First-principles data

formula & symmetry & system & observed & method & remark & result \\
\hline
ZrSn & Cmcm & - & - & HISS & - & density of states within about 0.2 eV of the Fermi energy 0.368 states/eV per atom; mean Fermi velocity ⟨v_F⟩ 4.296 10⁵ m/s \\
MnIr3Al2 & P-3m1 & pressurized to 20 GPa & - & PBEsol+SOC & - & density of states within about 0.2 eV of the Fermi energy 0.339 states/eV per atom; maximum site-projected spin moment 3.265 Bohr magnetons; maximum absolute local orbital moment 0.077 Bohr magnetons \\
FeNi3 & I4/mmm & lattice fixed to that of FePd3 & unstrained Fe0.25Ni0.75 (Pm-3m): ordered moment = 3.1 μB (single crystal, for Fe, 300 K, atomically ordered, neutron scattering); unstrained FeNi3 (Pm-3m): magnetic anisotropy constant = -0.0025 MJ/m³ (slowly cooled, ordered) & PBEsol & - & density of states within about 0.2 eV of the Fermi energy 1.282 states/eV per atom; mean Fermi velocity ⟨v_F⟩ 2.086 10⁵ m/s; spin polarisation of the electronic states near the Fermi level -71.10 %; maximum site-projected spin moment 3.087 Bohr magnetons; magnetocrystalline anisotropy energy E_MCA (positive favors an easy axis) -0.078 meV/atom; K_MCA (> 0 for an easy axis) -0.894 MJ/m³ \\
Sb2GaPAs2 & Imm2 & lattice fixed to that of In2GaPAs2 & - & LDA & - & density of states within about 0.2 eV of the Fermi energy 0.543 states/eV per atom \\
Rh3Ni & P63/mmc & - & - & r2SCAN-L & - & density of states within about 0.2 eV of the Fermi energy 1.188 states/eV per atom; spin polarisation of the electronic states near the Fermi level -28.11 %; maximum site-projected spin moment 0.919 Bohr magnetons \\
MoTa2Nb4 & C2/m & pressurized to 3 GPa & - & r2SCAN & - & density of states within about 0.2 eV of the Fermi energy 1.081 states/eV per atom \\
TaRh2 & Cmcm & - & - & OFR2 & - & density of states within about 0.2 eV of the Fermi energy 0.674 states/eV per atom \\
TiMnFePt & F-43m & biaxial ε_∥ = +0.75%, (001) plane & - & rVV10 & - & density of states within about 0.2 eV of the Fermi energy 0.499 states/eV per atom; mean Fermi velocity ⟨v_F⟩ 2.939 10⁵ m/s; spin polarisation of the electronic states near the Fermi level 45.62 %; maximum site-projected spin moment 3.366 Bohr magnetons; magnetocrystalline anisotropy energy E_MCA (positive favors an easy axis) -0.012 meV/atom; K_MCA (> 0 for an easy axis) -0.131 MJ/m³ \\
YPb2 & I4_1/amd & - & - & r2SCAN & - & density of states within about 0.2 eV of the Fermi energy 0.646 states/eV per atom \\
Mg2Cu & P-3m1 & - & - & MS1 & - & density of states within about 0.2 eV of the Fermi energy 0.358 states/eV per atom \\
Zr3NbMn4 & Pmmm & - & - & PBEsol & - & density of states within about 0.2 eV of the Fermi energy 1.017 states/eV per atom; spin polarisation of the electronic states near the Fermi level -35.46 %; maximum site-projected spin moment 0.551 Bohr magnetons \\
rock-salt HgTe & Fm-3m & at 2 GPa & - & PBEsol & - & density of states within about 0.2 eV of the Fermi energy 0.536 states/eV per atom; mean Fermi velocity ⟨v_F⟩ 9.232 10⁵ m/s \\
Y3Pd2Hg4 & C2/m & - & - & PBEsol & - & density of states within about 0.2 eV of the Fermi energy 0.494 states/eV per atom \\
ScTiGeN & P-3m1 & - & - & LDA & - & density of states within about 0.2 eV of the Fermi energy 0.537 states/eV per atom \\
BaPtN & P42/mmc & - & - & LDA & - & density of states within about 0.2 eV of the Fermi energy 0.280 states/eV per atom; Hill-averaged shear modulus G_H 49.78 GPa; isotropic Young's modulus in the Voigt–Reuss–Hill (VRH) scheme 130.7 GPa; C11 296.4 GPa; C12 63.22 GPa; C13 61.07 GPa \\
MnNiZn2 & I4/mmm & pressurized to 3 GPa & - & LDA & - & density of states within about 0.2 eV of the Fermi energy 0.565 states/eV per atom; mean Fermi velocity ⟨v_F⟩ 3.757 10⁵ m/s; spin polarisation of the electronic states near the Fermi level -50.48 %; maximum site-projected spin moment 3.109 Bohr magnetons \\
L12 TiIr3 & Pm-3m & at 8 GPa & - & HSE06 & - & density of states within about 0.2 eV of the Fermi energy 0.474 states/eV per atom; mean Fermi velocity ⟨v_F⟩ 5.878 10⁵ m/s \\
Ti3Ga & I4/mmm & biaxial ε_∥ = +1%, (001) plane & - & r2SCAN-L & - & density of states within about 0.2 eV of the Fermi energy 0.922 states/eV per atom; mean Fermi velocity ⟨v_F⟩ 2.459 10⁵ m/s \\
CdHfNbC & P2/m & - & - & r2SCAN & - & density of states within about 0.2 eV of the Fermi energy 0.502 states/eV per atom; Hill-averaged shear modulus G_H 73.44 GPa; isotropic Young's modulus in the Voigt–Reuss–Hill (VRH) scheme 186.3 GPa; ν_H 0.268; polycrystalline longitudinal elastic wave velocity v_l 4.833 km/s; polycrystalline transverse sound velocity 2.720 km/s \\
Fe7Pt & Cmmm & - & - & PBEsol & - & density of states within about 0.2 eV of the Fermi energy 0.933 states/eV per atom; spin polarisation of the electronic states near the Fermi level 14.02 %; maximum site-projected spin moment 2.565 Bohr magnetons \\
TiNb4C4 & I4/m & uniaxial strain ∥ [110]: +2%, transverse dimensions constant & - & optB86b-vdW & - & density of states within about 0.2 eV of the Fermi energy 0.488 states/eV per atom \\
HgSn3TeSe3 & Amm2 & - & - & r2SCAN & - & density of states within about 0.2 eV of the Fermi energy 0.257 states/eV per atom \\
Ta2MoTe3S3 & Cm & - & - & rev-vdW-DF2 & - & density of states within about 0.2 eV of the Fermi energy 0.321 states/eV per atom \\
Co2RuNi2Al5 & P4mm & - & - & PBEsol & - & density of states within about 0.2 eV of the Fermi energy 0.464 states/eV per atom; spin polarisation of the electronic states near the Fermi level 5.30 %; maximum site-projected spin moment 0.292 Bohr magnetons \\
Ta2Mo5 & C2/m & - & - & HSE06 & - & density of states within about 0.2 eV of the Fermi energy 0.389 states/eV per atom; Hill-averaged shear modulus G_H 119.3 GPa; isotropic Young's modulus in the Voigt–Reuss–Hill (VRH) scheme 311.4 GPa; ν_H 0.305; polycrystalline longitudinal elastic wave velocity v_l 5.850 km/s; polycrystalline transverse sound velocity 3.096 km/s \\
PtAuO2 & P2/m & - & - & vdW-DF2 & - & density of states within about 0.2 eV of the Fermi energy 0.497 states/eV per atom; Hill-averaged shear modulus G_H 27.56 GPa; isotropic Young's modulus in the Voigt–Reuss–Hill (VRH) scheme 73.17 GPa; ν_H 0.327; polycrystalline longitudinal elastic wave velocity v_l 3.126 km/s; polycrystalline transverse sound velocity 1.584 km/s \\
Sr2Sb3AsP2 & P1 & - & - & PBEsol & - & density of states within about 0.2 eV of the Fermi energy 0.078 states/eV per atom \\
MnFe2CoNi & P4mm & - & - & PBEsol & doubtful & density of states within about 0.2 eV of the Fermi energy 1.179 states/eV per atom; spin polarisation of the electronic states near the Fermi level 0.94 %; maximum site-projected spin moment 2.447 Bohr magnetons \\
Sc2InSe & R-3m & +3% [11-20] uniaxial strain & - & OFR2 & - & density of states within about 0.2 eV of the Fermi energy 0.554 states/eV per atom; mean Fermi velocity ⟨v_F⟩ 3.829 10⁵ m/s \\
TiZr3C3 & R3m & lattice fixed to that of TiNb3C3 & - & r2SCAN & - & density of states within about 0.2 eV of the Fermi energy 0.267 states/eV per atom \\
IrB2 & Pmmn & at 10 GPa & - & PBEsol & - & density of states within about 0.2 eV of the Fermi energy 0.265 states/eV per atom \\
Sr2IrInO6 & C2/m & biaxial ε_∥ = +1.5%, (001) plane & - & r2SCAN & - & density of states within about 0.2 eV of the Fermi energy 0.380 states/eV per atom; spin polarisation of the electronic states near the Fermi level -99.97 %; maximum site-projected spin moment 1.169 Bohr magnetons; strain energy per atom 2.830 meV/atom; average in-plane stress (tensile positive) 2.610 GPa \\